Calculated properties

ordered Mg0.5Cd0.5SnP2 in I-4 by PET-OMat-S (machine-learned potential) → mean atomic volume 25.9 Å³ per atom
PtCoGeSi in Pmc21 by LAK → D(E) averaged from about 0.2 eV below to about 0.2 eV above E_F 0.182 states/eV per atom
Pb2CGe in Pm by DFT (PBEsol) → mean atomic volume 21.7 Å³ per atom
WNb in Pm-3m, at 16 GPa by DFT (PBE) → cell parameter a 3.174 angstrom, density ρ 14.37 g/cm^3, mean nearest-neighbor separation 2.749 angstrom, min. Nb–1NN distance 2.749 angstrom, first-shell Nb bond distance (max.) 2.749 angstrom, relative change in volume ΔV/V_0 -5.909 %
ordered Nb0.5Ta0.5W in P4mm by DFT (PBEsol) → C13 177.2 GPa, C33 384.8 GPa, C44 97.04 GPa, free-carrier plasma energy averaged over all directions 7.731 eV, bare in-plane plasma frequency ω_p,ab 7.894 eV, Drude plasma energy ħω_p along the c axis 7.393 eV
EuGe2 in P6/mmm, +1% biaxial strain in the (0001) plane by DFT-LDA → cell parameter a 4.324 angstrom, length of lattice vector c 4.001 angstrom, density ρ 7.619 g/cm^3, mean nearest-neighbor separation 2.731 angstrom, min. Eu–1NN distance 3.199 angstrom, first-shell Eu bond distance (max.) 3.199 angstrom; vs measured: unstrained EuGe2 (hexagonal, EuGe2 type, P-3m1): density 6.67 g/cm³ (pycnometry)
ScAl2Sb3 in P-6m2 by DFT (PBEsol) → D(E) averaged from about 0.2 eV below to about 0.2 eV above E_F 0.475 states/eV per atom
ScAlO3 in R3c by DFT (PBEsol) → hole effective mass (harmonic mean over directions) 1.085 m_0, G_VRH 103.3 GPa, E_VRH 262.4 GPa, C11 382.5 GPa, C12 177.4 GPa; vs measured: ScAlO3 (perovskite, Pnma): shear modulus 140 GPa (isotropic aggregate value)
NaCuSe in P4/nmm, +1% uniaxial strain along [110] by hybrid DFT (HSE06) → calculated smallest direct gap 1.252 eV
In2AlAsSb2 in P3m1 by DFT (PBEsol) → cell parameter a 4.427 angstrom, length of lattice vector c 10.82 angstrom, density ρ 5.202 g/cm^3, mean nearest-neighbor separation 2.638 angstrom
VMnNiSi in F-43m, at 16 GPa by DFT (PBE) → calculated electronic band gap 0.00 eV
Ta3CN2 in Imm2, Imm2 order with 33% unlike pairs by revTPSS → D(E) averaged from about 0.4 eV below to about 0.4 eV above E_F 0.402 states/eV per atom
ordered W0.5Mo0.5N in Pmm2, -1.5% uniaxial strain along [100] by DFT (r2SCAN) → first-shell Mo bond distance (max.) 2.241 angstrom, ⟨ε_⊥⟩ 0.357 %
Ru in Fm-3m by DFT (PBE) (remark: doubtful: it includes the strain energy of another functional's geometry) → E − E_hcp 120.9 meV per atom
WS2, nanosheet, +2% biaxial strain in its plane by hybrid DFT (HSE06) → calculated electronic band gap 1.85 eV
rhombohedral Sb in R-3m, +1% biaxial strain in the (0001) plane by PBEsol+D3(BJ) (remark: doubtful) → D(E) averaged from about 0.2 eV below to about 0.2 eV above E_F 0.080 states/eV per atom
PbBi2ZrO6 in Pmm2 by DFT (PBEsol) (remark: doubtful) → hole effective mass (harmonic mean over directions) 1.156 m_0
Bi2RuFeO6 in R3 by DFT (r2SCAN) → total magnetic moment per atom 0.48 μ_B/atom
Lu2Mn3Co4C3 in P6/mmm by DFT (PBE) → cell parameter a 4.979 angstrom, length of lattice vector c 12.61 angstrom
BeSiN2 in P-6m2 by PBE+D3(BJ) (remark: doubtful) → formation energy from the elements -0.22 eV/atom
ZnTiAg2 in Fm-3m, on the lattice of ZnTiPt2 by WC → D(E) averaged from about 0.2 eV below to about 0.2 eV above E_F 0.452 states/eV per atom, average v_F 4.367 10⁵ m/s
ordered Cd0.5Zn0.5O in P4/nmm by MACE-MPA-0 (machine-learned potential) → formation energy from the elements -0.98 eV/atom
CrTe2, nanosheet, +4% uniaxial strain in its plane, at right angles to a shortest lattice vector, other dimensions held by DFT (PBEsol) → D(E) averaged from about 0.2 eV below to about 0.2 eV above E_F 0.650 states/eV per atom, spin polarization ratio near the Fermi energy 71.22 %, highest spin magnetic moment among all atomic sites 2.640 μB, uniaxial membrane stress (negative in compression) 1.673 N/m
SnMoS4 in P-6m2, +1.5% uniaxial strain along [0001] by DFT-LDA (remark: doubtful: the gap is so narrow that the bands may be crossed or inverted) → calculated smallest direct gap 1.199 eV
Ge4SSe3 in Pm, +2% uniaxial strain along [100] by r2SCAN+rVV10 → E(ε) − E(0) 0.546 meV per atom, axial stress under uniaxial loading (tensile positive) 0.462 GPa
15R-SiC in R3m by DFT (PBE) → calculated smallest direct gap 3.248 eV; vs measured: SiC (3C, F-43m): smallest direct gap 6.0 eV (298 K)
Li2NbOsO6 in R3, -2.4% biaxial strain in the (0001) plane, other dimensions held by DFT (r2SCAN) → total magnetic moment per atom 0.30 μ_B/atom
Cu2CdSnTe2S2 in Fmm2, +2% biaxial strain in the (001) plane by HSE06+D3(BJ)-ATM → calculated electronic band gap 0.53 eV
NiAg in R-3m by DFT (PBEsol) → formation energy from the elements 0.27 eV/atom
HfSiO4 in P-6m2, -2% biaxial strain in the (10-10) plane by DFT (r2SCAN) → lowest zone-center optical phonon frequency (negative if imaginary) -84.99 cm-1, relative permittivity ε_r (electronic contribution, averaged over directions) 2.165, long-wavelength index of refraction (isotropic average) 1.471; vs measured: unstrained HfSiO4 (phase not stated): electronic permittivity 3.8
ordered EuCo2Si1.5Ge0.5 in P4mm by PBE+U → formation energy from the elements -0.54 eV/atom
KRbInAgCl6 in F-43m by DFT (r2SCAN) → average electron effective mass 0.30 m_0